Simulation summary

HfAlAs (space group P4/nmm) was studied in DFT (PBEsol), where its net spin moment equals 0.00 Bohr magnetons per atom.